Within r²SCAN, Ho2Mg [Cmcm] is found to have a mean screening shift of Mg 2p3/2 of 0.03 eV.

MgHo₂Si₂ [P4/mbm, no. 127] (element: Mg) was studied in r²SCAN, where its mean screening shift of Mg 2p3/2 equals 0.34 eV.